First-principles data

Ga3Al5P7As in R3m / HSE06 / calculated band gap E_g 2.17 eV